When BeMgSi (P4/nmm) is calculated with r²SCAN, the heat of formation is 0.01 eV atom⁻¹.

We ran r²SCAN+rVV10 on BaPt2P2 (P4/mmm) and found that its heat of formation is -0.85 eV atom⁻¹.

We ran PBEsol with the coupling to phonons on LiN (Pmmm) and found that its Sommerfeld constant γ is 1.27 mJ/(mol K²).

We ran r²SCAN+rVV10 on Sn2SeBr2 (P-3m1) and found that its atomic volume is 31.0 Å³/atom.

We ran r²SCAN on YScBrCl2 (C2/m) and found that its optical permittivity ε_opt is 6.12.

When RhBa3N3 (P6_3/m) is calculated with r²SCAN+rVV10, the heat of formation is -0.60 eV atom⁻¹.

We ran r²SCAN with spin-orbit coupling on La4Bi2O10SSe2 (Pc) and found that its r2SCAN spin splitting at the valence band maximum is 90 meV, its Rashba spin-orbit coupling strength at the top of the valence band in r2SCAN is 1.62 eV Å, its uniaxial share of the spin texture around the valence band maximum, calculated with r2SCAN is 94 %, its overall uniaxial spin fraction at the valence band maximum in r²SCAN is 94 % and its r²SCAN spin-splitting energy ΔE at the CBM is 123 meV.

When PtCoZrSc (F-43m) is calculated with r²SCAN, the total magnetic moment per atom is 0.00 μB per atom.